First-principles data

TiGa2MgO6 (P-1); r²SCAN; calculated band gap: 3.3 eV